r2SCAN predicts that a Ge_Cd center in CdTe (N↑ − N↓ equivalent to 0 μB at q = +2 and 1 μB at q = +1) (remark: such values missed their lab check) has a Franck–Condon relaxation energy in charge state +2 after a vertical transition from charge state +1 of 0.31 eV, a S (q = +2, from the q = +1 geometry) of 23, an accepting-mode phonon energy ħΩ for charge state +2, along the +2/+1 configuration coordinate of 13 meV, a Franck–Condon relaxation energy in charge state +1 after a vertical transition from charge state +2 of 0.34 eV, a S (q = +1, from the q = +2 geometry) of 26 and an accepting-mode phonon energy ħΩ for charge state +1, along the +2/+1 configuration coordinate of 13 meV.
HISS gives the v_Si-P_Si associate in low quartz (SiO₂) (N↑ − N↓ equivalent to 0 μB at q = -1 and 1 μB at q = -2) (remark: a lower electronic state was found; one charge is never the lowest (negative U); from an extrapolated curve; such values missed their lab check) a Franck–Condon relaxation energy in charge state -2 after a vertical transition from charge state -1 of 4.61 eV.
r2SCAN predicts that the v_Al-Ca_Al associate in AlN (N↑ − N↓ equivalent to 2 μB at q = +2 and 1 μB at q = +1) (remark: the same atoms are lower as another defect; such values missed their lab check) has a Franck–Condon relaxation energy in charge state +2 after a vertical transition from charge state +1 of 0.54 eV, a S (q = +2, from the q = +1 geometry) of 9.3, an accepting-mode phonon energy ħΩ for charge state +2, along the +2/+1 configuration coordinate of 46 meV, a Franck–Condon relaxation energy in charge state +1 after a vertical transition from charge state +2 of 0.56 eV, a S (q = +1, from the q = +2 geometry) of 9.7 and an accepting-mode phonon energy ħΩ for charge state +1, along the +2/+1 configuration coordinate of 45 meV.
r2SCAN predicts that a C_N center in sinoite (Si₂N₂O) (N↑ − N↓ equivalent to 0 μB at q = +1 and 1 μB at q = 0) (remark: a lower electronic state was found; one charge would lose its carrier to a band; such values missed their lab check) has a Franck–Condon relaxation energy in charge state +1 after a vertical transition from charge state 0 of 0.45 eV, a S (q = +1, from the q = 0 geometry) of 7.0, an accepting-mode phonon energy ħΩ for charge state +1, along the +1/0 configuration coordinate of 40 meV, a Franck–Condon relaxation energy in charge state 0 after a vertical transition from charge state +1 of 0.56 eV, a S (q = 0, from the q = +1 geometry) of 8.7 and an accepting-mode phonon energy ħΩ for charge state 0, along the +1/0 configuration coordinate of 47 meV.
r2SCAN predicts that a Hᵢ center in alpha-CaF₂ (N↑ − N↓ equivalent to 1 μB at q = 0 and 0 μB at q = -1) (remark: one charge is never the lowest (negative U); such values missed their lab check) has a Franck–Condon relaxation energy in charge state 0 after a vertical transition from charge state -1 of 2.06 eV, a S (q = 0, from the q = -1 geometry) of 46, an accepting-mode phonon energy ħΩ for charge state 0, along the 0/-1 configuration coordinate of 41 meV, a Franck–Condon relaxation energy in charge state -1 after a vertical transition from charge state 0 of 2.04 eV, a S (q = -1, from the q = 0 geometry) of 45 and an accepting-mode phonon energy ħΩ for charge state -1, along the 0/-1 configuration coordinate of 41 meV.
r2SCAN gives Bi on Al's site in alpha-Al2O3 (R-3c) (net spin 1 μB at charge +1 and 0 μB at charge 0) (remark: such values missed their lab check) a Franck–Condon relaxation energy in charge state +1 after a vertical transition from charge state 0 of 1.04 eV, a S (q = +1, from the q = 0 geometry) of 22, an accepting-mode phonon energy ħΩ for charge state +1, along the +1/0 configuration coordinate of 36 meV, a Franck–Condon relaxation energy in charge state 0 after a vertical transition from charge state +1 of 1.15 eV, a S (q = 0, from the q = +1 geometry) of 24 and an accepting-mode phonon energy ħΩ for charge state 0, along the +1/0 configuration coordinate of 37 meV.
DD-r2SCAN gives the Cd_Ga-Cd_Ga associate in GaN (N↑ − N↓ equivalent to 3 μB at q = +1 and 2 μB at q = 0) (remark: the spin is unsure; from an extrapolated curve; such values missed their lab check) a Franck–Condon relaxation energy in charge state +1 after a vertical transition from charge state 0 of 0.33 eV and a S (q = +1, from the q = 0 geometry) of 8.1.
DD-r2SCAN gives a Re_In center in InP (N↑ − N↓ equivalent to 1 μB at q = +1 and 0 μB at q = 0) (remark: such values missed their lab check) a Franck–Condon relaxation energy in charge state +1 after a vertical transition from charge state 0 of 0.09 eV, a S (q = +1, from the q = 0 geometry) of 4.5, an accepting-mode phonon energy ħΩ for charge state +1, along the +1/0 configuration coordinate of 17 meV, a Franck–Condon relaxation energy in charge state 0 after a vertical transition from charge state +1 of 0.10 eV, a S (q = 0, from the q = +1 geometry) of 4.5 and an accepting-mode phonon energy ħΩ for charge state 0, along the +1/0 configuration coordinate of 18 meV.
r2SCAN gives a Ni_Sn center in rutile SnO₂ (P4₂/mnm) (M_tot = 0 μ_B at q = 0, M_tot = 1 μ_B at q = -1, metastable state at q = -1) (remark: such values missed their lab check) a Franck–Condon relaxation energy in charge state 0 after a vertical transition from charge state -1 of 0.74 eV, a S (q = 0, from the q = -1 geometry) of 14, an accepting-mode phonon energy ħΩ for charge state 0, along the 0/-1 configuration coordinate of 45 meV, a Franck–Condon relaxation energy in charge state -1 after a vertical transition from charge state 0 of 0.79 eV, a S (q = -1, from the q = 0 geometry) of 15 and an accepting-mode phonon energy ħΩ for charge state -1, along the 0/-1 configuration coordinate of 46 meV.
HISS predicts that a Co_Ti center in tetragonal SrTiO₃ (M_tot = 1 μ_B at q = 0, M_tot = 2 μ_B at q = -1, metastable state at q = -1) (remark: the spin is unsure; a lower electronic state was found; depends on the cell's size; may include a distortion of the host itself; such values missed their lab check) has a Franck–Condon relaxation energy in charge state 0 after a vertical transition from charge state -1 of 1.15 eV, a S (q = 0, from the q = -1 geometry) of 25, an accepting-mode phonon energy ħΩ for charge state 0, along the 0/-1 configuration coordinate of 39 meV, a Franck–Condon relaxation energy in charge state -1 after a vertical transition from charge state 0 of 1.50 eV, a S (q = -1, from the q = 0 geometry) of 31 and an accepting-mode phonon energy ħΩ for charge state -1, along the 0/-1 configuration coordinate of 42 meV.
HSE06 predicts that a vacancy of O in α-quartz GeO2 (P3121) (net spin 0 μB at charge +2 and 1 μB at charge +1) (remark: one charge is never the lowest (negative U); such values missed their lab check) has a Franck–Condon relaxation energy in charge state +2 after a vertical transition from charge state +1 of 2.22 eV.
r2SCAN gives Au on Si's site next to Se on Si's site in diamond cubic Si (Fd-3m) (net spin 2 μB at charge +1 and 1 μB at charge 0) (remark: the spin is unsure; such values missed their lab check) a Franck–Condon relaxation energy in charge state +1 after a vertical transition from charge state 0 of 0.14 eV, a S (q = +1, from the q = 0 geometry) of 9.7, an accepting-mode phonon energy ħΩ for charge state +1, along the +1/0 configuration coordinate of 15 meV, a Franck–Condon relaxation energy in charge state 0 after a vertical transition from charge state +1 of 0.11 eV, a S (q = 0, from the q = +1 geometry) of 7.9 and an accepting-mode phonon energy ħΩ for charge state 0, along the +1/0 configuration coordinate of 14 meV.
DD-r2SCAN gives Mg on Si's site next to Si on N's site in β-Si3N4 (P63/m) (on the N site with 3 Si neighbours at a mean 1.74 Å, net spin 1 μB at charge -2 and 0 μB at charge -3) (remark: the pair isn't bound at some charges; such values missed their lab check) a Franck–Condon relaxation energy in charge state -2 after a vertical transition from charge state -3 of 1.22 eV, a S (q = -2, from the q = -3 geometry) of 29, an accepting-mode phonon energy ħΩ for charge state -2, along the -2/-3 configuration coordinate of 37 meV, a Franck–Condon relaxation energy in charge state -3 after a vertical transition from charge state -2 of 1.15 eV, a S (q = -3, from the q = -2 geometry) of 24 and an accepting-mode phonon energy ħΩ for charge state -3, along the -2/-3 configuration coordinate of 42 meV.
HSE06 predicts that W on C's site in C (Fd-3m) (net spin 2 μB at charge 0 and 1 μB at charge -1) (remark: such values missed their lab check) has a Franck–Condon relaxation energy in charge state 0 after a vertical transition from charge state -1 of 0.03 eV, a S (q = 0, from the q = -1 geometry) of 0.35, an accepting-mode phonon energy ħΩ for charge state 0, along the 0/-1 configuration coordinate of 82 meV, a Franck–Condon relaxation energy in charge state -1 after a vertical transition from charge state 0 of 0.03 eV, a S (q = -1, from the q = 0 geometry) of 0.35 and an accepting-mode phonon energy ħΩ for charge state -1, along the 0/-1 configuration coordinate of 82 meV.
HSE06 predicts that a Zn_Si center in 4H-SiC (at the h site of Si, total magnetic moment 1 μ_B for q = -1 and 0 μ_B for q = -2) (remark: such values missed their lab check) has a Franck–Condon relaxation energy in charge state -1 after a vertical transition from charge state -2 of 0.34 eV, a S (q = -1, from the q = -2 geometry) of 6.2, an accepting-mode phonon energy ħΩ for charge state -1, along the -1/-2 configuration coordinate of 45 meV, a Franck–Condon relaxation energy in charge state -2 after a vertical transition from charge state -1 of 0.41 eV, a S (q = -2, from the q = -1 geometry) of 6.7 and an accepting-mode phonon energy ħΩ for charge state -2, along the -1/-2 configuration coordinate of 53 meV.
DD-r2SCAN gives a Nᵢ center in monoclinic ZrO₂ (P2₁/c) (M_tot = 0 μ_B at q = +1, M_tot = 1 μ_B at q = 0, metastable state at q = +1) (remark: a lower electronic state was found; one charge is never the lowest (negative U); such values missed their lab check) a Franck–Condon relaxation energy in charge state +1 after a vertical transition from charge state 0 of 2.09 eV.